When 33 nm Si with [As] = 3×10²⁰ cm⁻³ on a background of [B] = 5×10¹⁸ cm⁻³ (anneal: 1250 °C, 0.05 s, interstitial multiplier 5) is calculated with our DFT code (PBEsol), the junction shift due to drive-in is 9.38 nm, the sheet resistance is 162 Ω/sq, the junction abruptness is 1.87 nm/decade and the electrically active impurity concentration at the surface is 24.6 10¹⁹ cm⁻³. When 20 nm of Si with 1×10²¹ cm⁻³ P on 4×10¹⁸ cm⁻³ B, after 0.008 s at 1250 °C is calculated with VASP (r²SCAN) with the Fermi model, the junction shift due to drive-in is 22.7 nm, the sheet resistance is 156 Ω/sq, the junction abruptness is 2.05 nm/decade and the electrically active impurity concentration at the surface is 33.8 10¹⁹ cm⁻³. When 29 nm Si layer doped with 5×10²⁰ cm⁻³ P on a substrate doped with 3×10¹⁷ cm⁻³ Ga after annealing at 1250 °C for 0.0043 s is calculated with VASP (r²SCAN) with the Fermi model, the junction shift due to drive-in is 16.9 nm, the sheet resistance is 143 Ω/sq, the junction abruptness is 1.38 nm/decade and the electrically active impurity concentration at the surface is 32.3 10¹⁹ cm⁻³.